AsGa [F-43m] (in compression along [100], other stresses relaxed) was studied in r²SCAN, where its d(Ga–As) of the most stretched bond at compressive strain εc = 10% equals 2.437 Å, its d(Ga–As) of the most stretched bond at compressive strain εc = 12% equals 2.437 Å, its d(Ga–As) of the most stretched bond at compressive strain εc = 14% equals 2.437 Å, its d(Ga–As) of the most stretched bond at compressive strain εc = 16% equals 2.439 Å, its d(Ga–As) of the most stretched bond at compressive strain εc = 18% equals 2.442 Å and its d(Ga–As) of the most stretched bond at compressive strain εc = 20% equals 2.445 Å.